orthorhombic In₂GaAlP₄ (Pmm2); GGA-PBE; bulk modulus B: 69 GPa